| Crystal | Space group | System | Functional | Remark | Result |
|---|---|---|---|---|---|
| monoclinic Ga2O4Sr | P2_1/c, monoclinic | N_O, at (0.15, 0.24, 0.08) on a 4e lattice site | HSE06 hybrid DFT | - | (3+/2+) thermodynamic transition level above the valence band edge 0.38 eV; (3+/2+) thermodynamic transition level below the conduction band edge 4.55 eV; (0/-) thermodynamic transition level above the valence band edge 3.04 eV; (0/-) thermodynamic transition level below the conduction band edge 1.90 eV |
| orthorhombic inverse perovskite Ca3OSi | Pnma, orthorhombic | Cl_O | HSE06 hybrid DFT | further charges may be stable | (+/0) thermodynamic transition level above the valence band edge 0.61 eV; (+/0) thermodynamic transition level below the conduction band edge 0.00 eV |
| rhombohedral B6BrK3O10 | R3m, rhombohedral | H_i | r²SCAN with HSE06 band edges | further charges may be stable | (+/-) thermodynamic transition level above the valence band edge 3.30 eV; (+/-) thermodynamic transition level below the conduction band edge 3.35 eV |
| La2GeI2 | R-3m | V on La's site | r²SCAN+rVV10 with HSE06 band edges | further charges may be stable | (2+/+) thermodynamic transition level above the valence band edge 0.19 eV; (2+/+) thermodynamic transition level below the conduction band edge 0.51 eV; (+/0) thermodynamic transition level above the valence band edge 0.36 eV; (+/0) thermodynamic transition level below the conduction band edge 0.34 eV; (0/-) thermodynamic transition level above the valence band edge 0.45 eV; (0/-) thermodynamic transition level below the conduction band edge 0.25 eV |
| orthorhombic Ba2Bi2Zn | Ibam, orthorhombic | C_Bi | HSE06 hybrid DFT | - | (+/-) thermodynamic transition level above the valence band edge 0.18 eV; (+/-) thermodynamic transition level below the conduction band edge 0.37 eV |
| tetragonal FMgSbSr | P4/nmm, tetragonal | F_Sb | r²SCAN with HSE06 band edges | - | (2+/+) thermodynamic transition level above the valence band edge 0.70 eV; (2+/+) thermodynamic transition level below the conduction band edge 0.98 eV; (+/0) thermodynamic transition level above the valence band edge 0.91 eV; (+/0) thermodynamic transition level below the conduction band edge 0.78 eV |
| α-Al2O3 | R-3c, rhombohedral | Si_Al | HSE06 hybrid DFT | some electrons of Si_Al(-2) may be the host's own; some electrons of Si_Al(-3) may be the host's own | (2-/3-) thermodynamic transition level above the valence band edge 7.89 eV; (2-/3-) thermodynamic transition level below the conduction band edge 0.22 eV |
| orthorhombic MgSb2Sr2 | Cmc2_1, orthorhombic | Sb_i | r²SCAN+rVV10 with HSE06 band edges | - | (0/-) thermodynamic transition level above the valence band edge 0.69 eV; (0/-) thermodynamic transition level below the conduction band edge 0.68 eV |
| orthorhombic P2Sr2Zn | Ibam, orthorhombic | Er_Sr | HSE06 hybrid DFT | 4f levels left out | (+/0) thermodynamic transition level above the valence band edge 1.37 eV; (+/0) thermodynamic transition level below the conduction band edge 0.03 eV |
| orthorhombic ordered Ba1.5Ca0.5Si | Ibam, orthorhombic | La_Ca | r²SCAN with HSE06 band edges | further charges may be stable | (+/0) thermodynamic transition level above the valence band edge 0.34 eV; (+/0) thermodynamic transition level below the conduction band edge 0.00 eV |
| rhombohedral DyRbS2 | R-3m, rhombohedral | Ba_Rb | r²SCAN+rVV10 with HSE06 band edges | 4f levels left out | (+/0) thermodynamic transition level above the valence band edge 3.13 eV; (+/0) thermodynamic transition level below the conduction band edge 0.06 eV |
| cubic O3Sc2 | Ia-3, cubic | Mg_i | r²SCAN with HSE06 band edges | further charges may be stable | (2+/+) thermodynamic transition level above the valence band edge 4.63 eV; (2+/+) thermodynamic transition level below the conduction band edge 1.06 eV; (+/0) thermodynamic transition level above the valence band edge 4.97 eV; (+/0) thermodynamic transition level below the conduction band edge 0.72 eV |